Calculated properties

| compound | space group | case | theory | remark | result |
|---|---|---|---|---|---|
| ordered InTe0.5Se0.5 | Cm | freestanding sheet, N = 4 layers | r²SCAN+D4 | doubtful | E_vac − E_VBM 5.3 eV |
| MnPbTeO6 | P312 | - | MACE-MPA-0 (machine-learned potential) | not the ground state | atomic volume 14 Å^3/atom |
| ordered AlP0.5Sb0.5 | I-42d | substitutional S on the Sb site, substituted fraction x = 1/10 | HSE | doubtful: it includes the strain energy of another functional's geometry | substitution energy E_sub 0.0 eV |
| Ag2 Ra1 S4 Si1 | I222 | - | GGA-PBEsol | - | cell parameter a 6.559 Å; unit-cell edge length b 6.942 Å; unit-cell edge length c 8.100 Å; mass per unit volume 5.385 g cm⁻³; average distance from each atom to its closest neighbor 2.356 Å; average distance d_avg from Ag to the 2 nearest atoms 2.446 Å |
| Y4SnTe4 (yttrium tin telluride) | C2/m | substitutional Cd on the Y site (next to 1 Sn and 5 Te), dopant: Cd, 12.5% | HSEsol | - | density of states within about 0.4 eV of the Fermi energy 0.166 states/eV per atom |
| Ta5V2C7 (tantalum vanadium carbide) | R-3m | - | HSE | - | density of states within about 0.4 eV of the Fermi energy 0.289 states/eV per atom |
| Zr2GaC | R-3m | (11-20) surface, 8.2 Å film | r²SCAN | - | WF 3.1 eV |
| ordered PtS1.5Se0.5 | - | neutral S monovacancy (site 1 of 3) in a sheet, 36-atom supercell, referenced to the pure elements | PET-MAD-S 1.6 (machine-learned potential) | - | formation energy E_f 2.4 eV |
| Ta3Sn intermetallic | Pm-3n | substitutional Ir on the Sn site, substituted fraction x = 1/8 | r²SCAN | - | substitution energy E_sub -1.2 eV |
| SrMg4 intermetallic | I4/m | (110) surface plane, 10.2 Å thick layer | r²SCAN+SOC | - | WF 3.7 eV |
| Cd3 Se2 Te2 Zn1 | Pmm2 | substitutional In on the Cd site (site 1 of 3), substituted fraction x = 1/12 | DFT-LDA | doubtful: it includes the strain energy of another functional's geometry | substitution energy E_sub 0.8 eV |
| Ta11Mo5 | Pm | neutral Mo-on-Ta antisite (site 2 of 8), 32-atom cell, Ta-rich | r²SCAN | - | formation energy E_f -0.1 eV |
| Ca1 Cl1 Cs2 I3 | Immm | - | HSE | - | mean nearest-neighbor distance dNN(Cl) 2.708 Å |
| MgSc2In intermetallic | C2/m | - | WC | - | density of states within about 0.4 eV of the Fermi energy 0.894 states/eV per atom |
| copper(II) tantalate | Imm2 | substitutional Ag on the Cu site, substituted fraction x = 1/4 | N12 | doubtful: the moment doesn't fit the electron count, so bands are partly filled on this k-mesh | net spin magnetization integrated over the cell 1.021 Bohr magnetons; maximum site-projected spin moment 0.504 Bohr magnetons |
| YAu2Ga2 intermetallic | Cmme | substitutional Cd on the Ga site (4-fold site), substituted fraction x = 1/12 | GGA-PBEsol | - | substitution energy E_sub 0.6 eV |